gas-phase dissociative ionization e⁻ + ZrCp(OH)2 → ZrCp(OH)⁺ + OH + 2 e⁻ by PBE0-D3(BJ)//ωB97X-D3(BJ) (remark: not checked against measurements) → thermochemical threshold energy at 0 K 11.06 eV